Computed values

compound; space group; case; theory; remark; result
a-In-Ga-O (cation ratio In:Ga = 3:1); -; O atom (bonded to 1 In and 2 Ga at 1.88 to 2.23 Å), defect-free, quenched sample 5; HSE06 on r²SCAN geometries; "such values missed their lab check; a learned potential made the glass"; quadrupole coupling C_Q of ¹⁷O 4.82 MHz
[Cu(C6H6NO6)(H2O)2]⁻(aq); -; "octahedral, doublet, ligand bound by 1 amine N and 3 carboxyl O; ligand, in any protonation state: nitrilotriacetate"; B3LYP-D4/C-PCM with no outer waters; -; highest harmonic wavenumber 3852 cm-1
outward B diffusion at stepped Ru(10-15); -; 1.0 B atoms/nm², from its most stable site up to 2.15 Å deep to that on the surface; rev-vdW-DF2; "not checked against measurements; the highest saddle may be that of a move along the surface; the saddle leads to a state with a displaced host atom"; "overall barrier (without zero-point energy) 0.83 eV; zero-point correction to the barrier -0.03 eV; rate prefactor (300 °C) 9.4e+12 s⁻¹"
vapor-phase MgH(NiPr2) splitting into neutral MgH and NiPr2 fragments; -; -; ωB97M-V//ωB97X-D3(BJ); not checked against measurements; bond dissociation energy at 0 K 3.15 eV
a-La2Si2O7; -; one H2O molecule, at one cell's lowest site, centred 2.52 Å from the nearest atom of the undisturbed glass, closest contact H to O 1.66 Å; r²SCAN on r²SCAN+rVV10 geometries; "not checked against measurements; a learned potential made the glass; for the intact gas, which may also react with the glass"; solution energy (from the free gas, negative if bound) -0.87 eV
ordered Hf0.5Zr0.5O2; Pc; lanthanum on the hafnium site adjacent to tantalum on the hafnium site, polar orthorhombic phase, Hf and Zr in alternate (001) planes, charge -1, spin 1/2, about C1 symmetry, nucleus: Ta with 7 O at 1.97 to 2.32 Å, part of the defect and with the most spin; PBEsol on HSE06 geometries; -; net spin on the atom (in its Voronoi cell) 0.527 electrons
m-HfO2; -; sulfur on the oxygen site adjacent to sulfur on the oxygen site, charge +1, spin 1/2, on the O site with 3 Hf at a mean 2.08 Å and the O site with 3 Hf at a mean 2.08 Å, about C1 symmetry, nucleus: O with 4 Hf at 2.17 to 2.24 Å, 2.78 Å from the atom with the most spin; DFT-HSE06; this charge is never the stable one; "principal ¹⁷O hyperfine value (smallest in size) -13.6 MHz; principal ¹⁷O hyperfine value (middle in size) -13.6 MHz; principal ¹⁷O hyperfine value (largest in size) -29.0 MHz; core-polarization part of the isotropic ¹⁷O hyperfine coupling 4.01 MHz"
H_i near the interfaces of ZrO2 with a SiO2 interlayer on Si(001); -; 0.3 Å into the amorphous SiO2 from interface 4, the lower (001) face of Si against SiO2, bonded to 1 O at charge +1, bonded to 1 Si at charge -1; DFT-HSE06; "one site in one model; its depth differs with its charge; this method missed its lab check; includes rebonding"; mass-weighted displacement ΔQ between the charge states (+1/-1) 10.6 amu^½ Å